Compound	System	Method	Remark	Result
Si(100)-(2×1) with one OH and one H per dimer, all OH on the same side of the dimer row	reaction O-H* + O-Si(SiCl3)Cl2* → (O)2Si(SiCl3)Cl* + HCl (later ligand exchange; following O-H* + Si2Cl6 → O-Si(SiCl3)Cl2* + HCl; the grafted Si is bonded to one O of the surface; SiCl3 = trichlorosilyl), periodic surface cell, 1.18 nm²	transition-state theory on rev-vdW-DF2//r2SCAN+rVV10	r2SCAN+rVV10 missed its lab check on barriers; may be largely strain	log10 k (k in s⁻¹) at 100 °C -2.8; log10 k (k in s⁻¹) at 200 °C 0.2; log10 k (k in s⁻¹) at 300 °C 2.1; log10 k (k in s⁻¹) at 400 °C 3.5
Cl-covered Si(001)-(2×1) with rebonded SB step edges, apart from the reacting sites	reaction Cl* + H* → HCl(g) (recombinative desorption) at two neighbouring rebonded atoms at a step's foot (Ge-Cl and Ge-H), periodic surface cell, 4.73 nm²	transition-state theory on HSE06-D3(BJ)//r2SCAN+rVV10 with a ωB97M-V cluster correction	r2SCAN+rVV10 missed its lab check on barriers; a state with two lone dangling bonds may have a lower, spin-polarized form; the products lie above the transition state; the saddle may be that of another motion	log10 k (k in s⁻¹) at 400 °C -0.4; log10 k (k in s⁻¹) at 600 °C 3.0; log10 k (k in s⁻¹) at 800 °C 5.2; log10 k (k in s⁻¹) at 1000 °C 6.6
hydroxylated α-cristobalite SiO2(101) with 4.9 single silanols per nm²	reaction O-H* + O-HfCl3* → (O)2HfCl2* + HCl (later ligand exchange; following O-H* + HfCl4 → O-HfCl3* + HCl; the grafted Hf is bonded to one O and one OH of the surface), periodic surface cell, 1.63 nm²	transition-state theory on ωB97M-V//r2SCAN+rVV10	r2SCAN+rVV10 missed its lab check on barriers	log10 k (k in s⁻¹) at 100 °C 3.9; log10 k (k in s⁻¹) at 200 °C 5.8; log10 k (k in s⁻¹) at 300 °C 7.1; log10 k (k in s⁻¹) at 400 °C 8.0
β-Si3N4(0001) with mixed NH2 (6.0 per nm²) and NH (6.0 per nm²) termination	reaction N-H* + SiI4 → N-SiI3* + HI (first ligand exchange), periodic surface cell, 1.50 nm²	transition-state theory on HSE06-D3(BJ)//r2SCAN+rVV10	r2SCAN+rVV10 missed its lab check on barriers; a lower path may exist	log10 of the rate constant in s⁻¹ from the adsorbed state at 300 °C 4.0; log10 of the rate constant in s⁻¹ from the adsorbed state at 400 °C 5.1